DFT results

Fm-3m Ag(100) on I-4 ZnAl2Te4(100), fit 2 / r²SCAN+rVV10 / shortest nearest-neighbor distance across the interface 2.59 Å / interface dipole potential -1.06 eV
Fm-3m HfC(100) on R3m CsGeI3(11-20) / r²SCAN+rVV10 (remark: this method failed a lab check: work of separation) / separation work 0.289 J/m^2